DFT results

ScMg₃ (space group P6₃/mmc, no. 194)
functional: LDA
alloy formation energy referenced to the P63/mmc phases of scandium and magnesium: -30.55 meV per atom